Simulation summary

When KN3 (potassium azide) (space group R-3m) is calculated with r2SCAN+D3(BJ)-ATM, the directional harmonic mean hole mass ⟨1/mh*⟩⁻¹ is 2.260 mₑ. When CaCu2As2 (space group P-3m1) is calculated with DFT-PBEsol, the volume is 18.6 Å^3/atom. When ordered Pb2HgSe2Te0.5S0.5 (space group Cm) is calculated with PET-MAD-S 1.6 (machine-learned potential), the volume is 34.2 Å^3/atom. We ran MACE-MPA-0 (machine-learned potential) on Cs2LiAuF6 (space group I4/mmm) (+2.25% shear strain between [110] and [001]) and found that its strain energy is 0.346 meV/atom and its tangential stress is 0.257 GPa. We ran DFT-HSE06 on FrLiZnTeSe (space group C2221) and found that its calculated Eg^dir is 2.456 eV. When Cs4AuAgAs2 (space group C2/m) is calculated with DFT-r2SCAN (remark: doubtful), the orientationally averaged electronic relative permittivity εr,∞ is 6.272 and the static refractive index n(0) averaged over directions is 2.504. When ordered SrZr0.5Ti0.5O3 (space group Pm) is calculated with PBEsol+DMFT, the maximum dynamically screened moment of a d shell in the paramagnetic state is 0.026 Bohr magnetons and the maximum instantaneous local moment of a d shell is 1.200 Bohr magnetons. When TaRu3Co2 (space group P-6m2) is calculated with r2SCAN+rVV10, the net magnetic moment μ is 0.67 μB per atom.